HfZnGa2 in I4/mmm, (101) surface / GGA-PBEsol / surface energy γ 1.6 J/m²